With LAK on r2SCAN geometries, we obtain for Mn-doped β-Ga2O3 (C2/m, 8.33% of Ga sites substituted, 3.2×10²¹ cm⁻³) (periodic neutral impurity centers of C1h symmetry, 6 O in the first coordination shell, pristine r2SCAN lattice vectors, non-SOC calculation) (remark: not checked against measurements; another form is close in energy, and other methods may prefer it) a calculated centre of gravity of the lowest majority-spin impurity band in the gap above the valence-band edge of 1.72 eV, a calculated lower band edge of the lowest impurity band in the majority-spin channel inside the gap, above the valence-band top of 1.54 eV, a calculated top of the lowest majority-spin impurity band in the gap above the valence band edge of 1.90 eV, an electron occupancy of the lowest spin-up (majority) impurity band in the gap of 100 %, a Mn character of the lowest majority spin in-gap impurity band of 59 % and a projection onto Mn's neighbours of the lowest-lying spin-majority in-gap impurity band of 34 %.